Calculated properties

Task: estimate the PBEsol result for the (010) surface of Sr3Mg2Au3Sn (Amm2) (20.2 Å film).
Answer: computed band gap 0.00 eV

Q: What does PBEsol give for the (11-20) surface of PtPdSi4 (R-3m) (4.1 Å film)?
A: The computed band gap is 0.00 eV.

Task: estimate the HSE06 result for Ge₂Si₂TaW (No. 123).
Answer: computed band gap 0.00 eV

Q: What does SCAN+rVV10 give for A15 PtTa₃?
A: The computed band gap is 0.00 eV.
As measured, PtTa3 (Pm-3n) has a band gap of 0 eV (A15, a metal, no gap).

Q: What does HSE12s give for Ag₂S₃Si(1 0 0) (No. 36) (film 17.1 angstroms in thickness)?
A: The computed band gap is 2.84 eV.

Q: What does HSEsol give for Ta3VCo2 (Fmm2)?
A: The computed band gap is 0.00 eV.

Task: estimate the HSE06 result for ordered Hg₀.₅Zn₀.₅S (No. 160).
Answer: computed band gap 1.42 eV

Q: What does HSE06 give for Ru3Pt3Ag4Cu4 (P-1)?
A: The computed band gap is 0.00 eV.